Simulation summary

Q: What does HSE06 on r2SCAN+rVV10 geometries give for a substrate-free ultrathin HfO2 film (polar orthorhombic Pmn21 parent phase, (010) orientation, 6 cation layers) (orientation given for a 3.4 × 5.1 × 3.8 Å bulk cell, each surface carrying 2 adsorbed H2O per 26 Å²) (remark: this method missed its lab check; sensitive to the arrangement of H; the k-mesh can miss a band edge)?
A: The depth of the bulk valence band maximum below the average of the two surface vacuum levels is 7.22 eV.

Q: What does HISS give for interstitial Zr in monoclinic ZrO2 in P21/c (net spin 1 μB at charge +1 and 0 μB at charge 0) (remark: such values missed their lab check)?
A: The vertical emission energy for radiative capture of an electron by the defect in charge state +1 is 0.13 eV and the vertical photoionization energy for electron emission from charge state 0 is 1.43 eV.